The (131) surface of monoclinic C1 Ir2 Sr3 [C2/c, No. 15] (terminated by C1 Ir2 Sr3 over C1 Ir2 Sr3) was studied in r2SCAN meta-GGA, where its γ_surf equals 0.8 J m-2. Within r2SCAN+rVV10, the (201) surface of TlF [Pbcm] (ending in Tl over F) is found to have a γ_surf of 0.4 J m-2. Within r2SCAN meta-GGA, the (001) surface of Li2Cu2TeO6 [C2/m] (ending in half a plane of Li over 2 O, pattern: 2 of 2 that end so) is found to have a γ_surf of 0.6 J m-2. Within r2SCAN meta-GGA, the (130) surface of orthorhombic Al4 La2 Pt3 Si2 [Cmmm, No. 65] (terminated by La over Al) is found to have a γ_surf of 1.3 J m-2. Within r2SCAN meta-GGA, the (001) surface of monoclinic Ba2 Pt1 Zn2 [C2/m, No. 12] (terminated by Ba over Zn) is found to have a γ_surf of 0.4 J m-2. Within r2SCAN meta-GGA, the (110) surface of orthorhombic Pd5 Zr1 [Cmmm, No. 65] (terminated by a half layer of Pd over Pd, Pd and Zr) is found to have a γ_surf of 1.9 J m-2. Within r2SCAN meta-GGA, the (001) surface of orthorhombic-I zirconia (terminated by O over Zr) is found to have a γ_surf of 1.7 J m-2. When ZrO2 (amorphous) is measured, the mean surface energy is 0.5 J/m² (surface in air, drop solution calorimetry). Within r2SCAN meta-GGA, the (101) surface of orthorhombic potassium cyanide [Pmmn, No. 59] (terminated by CN over K) is found to have a γ_surf of 0.1 J m-2. The (100) surface of ZrMoO5 [C2/c] (ending in O over O and ZrMoO) was studied in r2SCAN meta-GGA, where its γ_surf equals 0.5 J m-2. Within r2SCAN meta-GGA, the (001) surface of orthorhombic As2 Ba1 Pd1 [Cmcm, No. 63] (terminated by As2 Ba1 Pd1 over As2 Ba1 Pd1) is found to have a γ_surf of 0.6 J m-2. The (100) surface of orthorhombic Mn1 P1 Zr1 [Pnma, No. 62] (terminated by Zr over Mn) was studied in r2SCAN meta-GGA, where its γ_surf equals 2.3 J m-2. The (110) surface of orthorhombic silica [C222₁, No. 20] (terminated by O over Si) was studied in r2SCAN meta-GGA, where its γ_surf equals 2.0 J m-2. In experiments on SiO2 (phase not stated), the mean surface energy is 0.287 J/m². Within r2SCAN meta-GGA, the (100) surface of monoclinic Ba3 O13 V4 [C2/c, No. 15] (terminated by Ba over 2 O) is found to have a γ_surf of 0.4 J m-2. Within r2SCAN meta-GGA, the (010) surface of FeSeS [Pmn21] (ending in Se over Fe) is found to have a γ_surf of 1.1 J m-2. The (010) surface of AgInTeS [Cc] (ending in Ag over InTeS) was studied in r2SCAN+rVV10, where its γ_surf equals 0.4 J m-2. The (111) surface of CsCl-type MgAg (terminated by a half layer of Ag over Mg) was studied in r2SCAN meta-GGA, where its γ_surf equals 1.1 J m-2.